First-principles data

Crystal; Symmetry; Case; Method; Result
Pd6GaAl5; Immm; -; DFT (r2SCAN); "plasma frequency 7.66 eV; rms Fermi velocity 10.4 ×10⁵ m/s; resistivity times mean free path 8.96 ×10⁻¹⁶ Ω m²; lowest plasma frequency 7.46 eV; highest plasma frequency 7.81 eV; resistivity times mean free path along best axis 8.73 ×10⁻¹⁶ Ω m²"
Co5Ga4Ge; P4/mmm; -; DFT (r2SCAN); "mean Bader basin volume (Co) 11.7 Å³; mean Bader basin volume (Ga) 11.5 Å³; mean Bader basin volume (Ge) 12.7 Å³"
Rh2ZnSi; P4/mmm; -; DFT (r2SCAN); "elastic constant (C11) 377 GPa; elastic constant (C12) 119 GPa; elastic constant (C13) 177 GPa; elastic constant (C33) 221 GPa; elastic constant (C44) 93.7 GPa; elastic constant (C66) 75.9 GPa"
Zr4Ni2Al5; P2/m; -; DFT (r2SCAN); "colour CIELAB (L*) 79; colour CIELAB (a*) 0.00; colour CIELAB (b*) 0.00; colour CIELAB (C*) 0.00"
Cr3GaC; Cmcm; -; DFT (r2SCAN); resistivity times mean free path along worst axis 39.7 ×10⁻¹⁶ Ω m²
Mg6RhAu2; P-3m1; -; DFT (r2SCAN); "mean Bader basin volume (Mg) 7.0 Å³; mean Bader basin volume (Rh) 29.8 Å³; mean Bader basin volume (Au) 44.4 Å³"
ScRuAs; Ima2; -; DFT (r2SCAN); "mean Bader charge (Sc) 1.60 e; mean Bader charge (Ru) -0.58 e; mean Bader charge (As) -1.01 e"
MgIr2Al; P4/mmm; -; DFT (r2SCAN); resistivity times mean free path along worst axis 12.2 ×10⁻¹⁶ Ω m²
Ti2Mn3Co; R-3m; -; DFT (r2SCAN); "quadrupole coupling size (Mn) 30.1 MHz; highest NQR line (Mn) 9.02 MHz; field gradient Vzz (Co) -5.59 ×10²¹ V/m²; field gradient's asymmetry (Co) 0.00; quadrupole coupling size (Co) 56.8 MHz; highest NQR line (Co) 12.2 MHz"
Co2Ni6Ir; C2/m; -; DFT (r2SCAN); "elastic constant (C44) 164 GPa; elastic constant (C55) 95.5 GPa; elastic constant (C66) 148 GPa; elastic constant (C15) 27.7 GPa; elastic constant (C25) 20.9 GPa; elastic constant (C35) -37.8 GPa"
AuBi; P63/mmc; -; r2SCAN+rVV10; "field gradient Vzz (Bi) -7.93 ×10²¹ V/m²; field gradient's asymmetry (Bi) 0.00; quadrupole coupling size (Bi) 80.9 MHz; highest NQR line (Bi) 13.5 MHz"
Ba2CdTe2F2; P-4m2; -; r2SCAN+rVV10; "electron density of states mass 0.33 m_e; effective density of conduction states at 300 K 4.8e+18 per cm³; distance to the next conduction band 0.57 eV; hole mass 0.98 m_e; hole density of states mass 3.7 m_e; effective density of valence states at 300 K 1.8e+20 per cm³"
Sb6O5F8; P1; -; r2SCAN+rVV10 shifted to the HSE06 gap; "onset of direct absorption at 1 per μm 4.39 eV; calculated onset above band gap 0.07 eV; onset of direct absorption at 10 per μm 4.98 eV; direct absorption at 589 nm 0.00 per μm; efficiency of an ideal solar cell 0.5 μm thick by direct absorption 0.0 %"
LaCoSi2; Cmcm; -; DFT (r2SCAN); volume 18.0 Å³/atom
CaMnNiAs2; I-4m2; -; DFT (r2SCAN); net magnetic moment 0.71 μB/atom
LiFeBr3; Ama2; -; hybrid DFT (HSE06); calculated least direct gap 3.91 eV
LiScPaS4; Imma; -; DFT (r2SCAN); volume 23.8 Å³/atom
SrSc2O4 (strontium scandate); Fd-3m; -; DFT (r2SCAN); "nearest neighbours (Sc–O) 2.14 Å; nearest neighbours (Sr–O) 2.33 Å"
La2Pt3AuSi4; P-4m2; -; DFT (r2SCAN); "plasma frequency 4.81 eV; rms Fermi velocity 6.50 ×10⁵ m/s; resistivity times mean free path 14.1 ×10⁻¹⁶ Ω m²; lowest plasma frequency 3.36 eV; highest plasma frequency 5.39 eV; resistivity times mean free path along best axis 11.6 ×10⁻¹⁶ Ω m²"
NiSnTaO6; P4_2nm; 119Sn Mössbauer effect; DFT (r2SCAN); "isomer shift against CaSnO3 or SnO2 (Sn) 0.10 mm/s; quadrupole splitting (Sn) 0.53 mm/s; field gradient Vzz (Sn) -6.24 ×10²¹ V/m²; field gradient's asymmetry (Sn) 0.32"
BaSnS2; Pm; -; r2SCAN+rVV10; formation energy -1.52 eV/atom
Dy3Rh3Ga8; Immm; -; DFT (r2SCAN); "interband ε2 (3 eV) 18; interband ε2 (5 eV) 9.1"
Ga2Ti2O7; P2_1/c; -; r2SCAN shifted to the HSE06 gap; "refractive index at 589 nm (at 36° from c) 1.91; refractive index at 589 nm (at 27° from a) 2.00; refractive index at 589 nm (along b) 2.02"
BaPbGa4O8; Imm2; -; DFT (r2SCAN); "electrons per atom (filled shells, Ga 4s) 0.5; band centre from the valence band top (filled shells, Ga 4s) -5.76 eV; electrons per atom (filled shells, Ga 4p) 0.8; band centre from the valence band top (filled shells, Ga 4p) -3.59 eV; electrons per atom (filled shells, O 2p) 5.0; band centre from the valence band top (filled shells, O 2p) -2.40 eV"
K2PbCu2Br6; C2/m; -; r2SCAN+rVV10; "field gradient Vzz (Cu) 9.55 ×10²¹ V/m²; field gradient's asymmetry (Cu) 0.04; quadrupole coupling size (Cu) 50.8 MHz; highest NQR line (Cu) 25.4 MHz"
Sc3Pt2Zn3; P-62m; -; DFT (r2SCAN); "interband ε2 (0.5 eV) 124; interband ε2 (0.75 eV) 79; interband ε2 (1 eV) 43; interband ε2 (1.25 eV) 26; interband ε2 (1.5 eV) 18; interband ε2 (2 eV) 16"
CoAlSi; P2_1/m; -; DFT (r2SCAN); "elastic constant (C44) 91.8 GPa; elastic constant (C55) 78.2 GPa; elastic constant (C66) 78.7 GPa; elastic constant (C15) -8.7 GPa; elastic constant (C25) 8.0 GPa; elastic constant (C35) -14.0 GPa"
KBe2P3O10; C2/c; -; r2SCAN+SOC; "valence spin splitting 0.00 meV; valence spin splitting coefficient α 0.00 eV Å; conduction spin splitting 0.00 meV; conduction spin splitting coefficient α 0.00 eV Å"
Sr2Sb2O5; Pnma; -; DFT (r2SCAN); distance to the next valence band 0.00 eV
TiPd3In2; P4/mmm; -; DFT (r2SCAN); "colour CIELAB (L*) 79; colour CIELAB (a*) 1; colour CIELAB (b*) 8; colour CIELAB (C*) 8"
La4CoSnSb; Cmcm; -; DFT (r2SCAN); "electrons per atom (filled shells, Sn 5s) 1.4; band centre from the Fermi level (filled shells, Sn 5s) -6.82 eV; electrons per atom (filled shells, Sn 5p) 3.2; band centre from the Fermi level (filled shells, Sn 5p) -1.39 eV; electrons per atom (filled shells, Sb 5s) 1.6; band centre from the Fermi level (filled shells, Sb 5s) -9.17 eV"
Y4NiAg3; P4/mmm; -; DFT (r2SCAN); "absorption of a small sphere in water (400 to 700 nm) 31 μm²/μm³; absorption of a small sphere in water (700 to 1350 nm) 8.2 μm²/μm³"